## Na3HF2 [Immm]
evGW0@r2SCAN results
calculated bandgap: 8.76 eV